Simulation summary

Within r2SCAN meta-GGA, the (001) surface of Ag2CdGeS4 (I-42m) (ending in half a plane of Ag over 2 S) is found to have a surface energy of 0.31 J/m^2.
a (110)-oriented Sc₂Ni₂Sn surface (P4/mbm) (terminated by half a plane of Sn, with Sc beneath) was studied in r2SCAN meta-GGA, where its surface energy equals 1.59 J/m^2.
a (001)-oriented magnesium dimolybdate surface (P2₁/c) (O-terminated, with half a plane of O and Mo beneath) was studied in r2SCAN meta-GGA, where its surface energy equals 0.32 J/m^2.
a (110)-oriented C₁₆H₆O₈Zn₂ surface (C2/c) (O-terminated, with O and H beneath) was studied in r2SCAN+rVV10, where its surface energy equals 0.53 J/m^2.
Within r2SCAN meta-GGA, a (001)-oriented NbIrGe surface (Pnma) (Nb-terminated, with Ge beneath) is found to have a surface energy of 2.52 J/m^2.
a (001)-oriented La₂AlSb₄ surface (P4̄m2) (terminated by half a plane of Al, with Sb beneath) was studied in r2SCAN+rVV10, where its surface energy equals 1.10 J/m^2.
a (010)-oriented IrGe₂ surface (C2/m) (terminated by half a plane of IrGe₂, with IrGe₂ beneath) was studied in r2SCAN meta-GGA, where its surface energy equals 1.34 J/m^2.
Within r2SCAN+rVV10, the (101) surface of Ba3TiS5 (I4/mcm) (ending in half a plane of S over Ba) is found to have a surface energy of 0.63 J/m^2.
a (001)-oriented pseudobrookite Ga₂TiO₅ surface (Ga-terminated, with O beneath) was studied in r2SCAN meta-GGA, where its surface energy equals 1.09 J/m^2.
a (001)-oriented Bi₂GaO₅ surface (C2/c) (Ga-terminated, with O beneath) was studied in r2SCAN meta-GGA, where its surface energy equals 0.61 J/m^2.
Within r2SCAN meta-GGA, a (100)-oriented LaCoGe₃ surface (I4mm) (LaCoGe₃-terminated, with LaCoGe₃ beneath) is found to have a surface energy of 1.06 J/m^2.
a (130)-oriented MnTiSb₂O₈ surface (Cmmm) (terminated by half a plane of Sb, with 2 O beneath) was studied in r2SCAN+U, where its surface energy equals 0.86 J/m^2.
a (0001)-oriented rhombohedral gadolinium oxyfluoride surface (F-terminated, with Gd beneath) was studied in r2SCAN meta-GGA, where its surface energy equals 0.49 J/m^2.
The (010) surface of Ag2Mo2O7 (P-1) (ending in O over O and Ag) was studied in r2SCAN meta-GGA, where its surface energy equals 0.32 J/m^2.
Within r2SCAN meta-GGA, a (001)-oriented BaPdSn surface (P2₁/c) (BaSn-terminated, with Pd beneath) is found to have a surface energy of 0.90 J/m^2.
a (011̄2)-oriented huntite-type cerium scandium borate surface (terminated by half a plane of O, with ScB, half a plane of O and O beneath) was studied in r2SCAN+U, where its surface energy equals 1.15 J/m^2.
a (1̄11)-oriented C₁₃H₁₀CdFNO₅ surface (P1̄) (terminated by O (out of C₂O₂), with CHO (out of C₂H₅O₂F), CH₄OF (out of C₂H₅O₂F), C₂O (out of C₂O₂) and 2 C beneath) was studied in r2SCAN+rVV10, where its surface energy equals 0.29 J/m^2.
a (100)-oriented Ni₂MnIn surface (Fm3̄m) (terminated by half a plane of Ni, with MnIn beneath) was studied in r2SCAN meta-GGA, where its surface energy equals 1.91 J/m^2.
Within r2SCAN meta-GGA, a (100)-oriented cesium fluorosulfate surface (P2₁/c) (F-terminated, with O beneath) is found to have a surface energy of 0.09 J/m^2.
Within r2SCAN+rVV10, the (130) surface of BaLaAgSe2S (Cmcm) (ending in Ag over BaS) is found to have a surface energy of 0.60 J/m^2.
Within r2SCAN meta-GGA, a (011̄2)-oriented SrGa₂Sb₂O₇ surface (R32) (terminated by half a plane of O, with Sb beneath) is found to have a surface energy of 0.79 J/m^2.
Within r2SCAN meta-GGA, a (100)-oriented CsCl-type cobalt monosilicide surface (terminated by half a plane of Si, with Co beneath) is found to have a surface energy of 1.54 J/m^2.
a (100)-oriented Ti₄IrAg surface (P4/mmm) (terminated by half a plane of Ti₂Ag, with Ti₂Ir beneath) was studied in r2SCAN meta-GGA, where its surface energy equals 2.29 J/m^2.
Within r2SCAN meta-GGA, a (110)-oriented Zr₃WN₆ surface (Cmc2₁) (N-terminated, with ZrN beneath) is found to have a surface energy of 0.97 J/m^2.
Within r2SCAN meta-GGA, a (100)-oriented MnPd₅S surface (P4/mmm) (terminated by half a plane of MnPd₂, with Pd₃S beneath) is found to have a surface energy of 1.44 J/m^2.
Within r2SCAN meta-GGA, a (001)-oriented CaPdF₄ surface (I4/mcm) (terminated by half a plane of Pd, with 2 F beneath) is found to have a surface energy of 0.54 J/m^2.
a (102)-oriented ordered Mg₀.₂₅Cd₀.₇₅Te surface (I4̄2m) (MgCd₃Te₄-terminated, with MgCd₃Te₄ beneath) was studied in r2SCAN+rVV10, where its surface energy equals 0.40 J/m^2.
a (100)-oriented Ba₄SrCa₄ surface (I4/mmm) (Ba-terminated, with 2 Ca beneath) was studied in r2SCAN meta-GGA, where its surface energy equals 0.43 J/m^2.
a (103)-oriented UMn₂Ge₂ surface (I4/mmm) (Mn-terminated, with Ge beneath) was studied in r2SCAN meta-GGA, where its surface energy equals 1.23 J/m^2.
Within r2SCAN meta-GGA, the (20-1) surface of RuSi (C2/m) (ending in Si over Ru) is found to have a surface energy of 2.35 J/m^2.
a (22̄1)-oriented Ca₄HfN₄ surface (P1̄) (Ca₄HfN₄-terminated, with Ca₄HfN₄ beneath) was studied in r2SCAN meta-GGA, where its surface energy equals 1.51 J/m^2.
The (201) surface of Sc4GeTe3 (Cmmm) (ending in Sc over Sc2GeTe3) was studied in r2SCAN meta-GGA, where its surface energy equals 0.49 J/m^2.